With DFT-r2SCAN, we obtain for SrCuGe (P-6m2) a colour CIELAB (L*) of 85, a colour CIELAB (a*) of -6, a colour CIELAB (b*) of 11 and a colour CIELAB (C*) of 12.
With r2SCAN shifted to the HSE06 gap, we obtain for RbTlNpF6 (P-31c) a refractive index at 589 nm (across c) of 1.55 and a refractive index at 589 nm (along c) of 1.54.
Calculations on Li2PaPd5 (I4/mmm) with DFT-r2SCAN yield a reflectance (450 nm) of 51 %, a reflectance (550 nm) of 50 %, a reflectance (633 nm) of 50 % and a reflectance (650 nm) of 51 %.
Calculations on Cd3SeS2 (Fdd2) with r2SCAN+rVV10 yield a bulk over shear modulus of 3.86, a longitudinal sound speed of 3.98 km/s, a transverse sound speed of 1.75 km/s, a mean sound speed of 1.97 km/s, a Debye temperature of 198 K and a minimum lattice thermal conductivity of 0.47 W/(m K).
Calculations on TbMgNi (Cmcm) with DFT-r2SCAN yield a unscreened plasma energy of free electrons of 4.35 eV, a least unscreened plasma energy over polarisations of 3.82 eV, a lowest plasmon of 12.54 eV, a plasmonic quality −ε1/ε2 at 633 nm of 0.46, a sunlight absorbed by an opaque piece of 36 % and a daylight through a 10 nm film of 24 %.
Calculations on C10H24N2O4 (C2/m) with r2SCAN+rVV10 (remark: elastically unstable) yield an elastic constant (C44) of 2.6 GPa, an elastic constant (C55) of 7.4 GPa, an elastic constant (C66) of -0.6 GPa, an elastic constant (C15) of -3.0 GPa, an elastic constant (C25) of -1.0 GPa and an elastic constant (C35) of 0.4 GPa.
Calculations on CuFe2H2As2O10 (P-1) with r2SCAN+U yield a volume of 11.1 Å³ per atom.
With DFT-r2SCAN, we obtain for Zr6C2N (P-31m) a states at the Fermi level of 0.68 per eV per atom.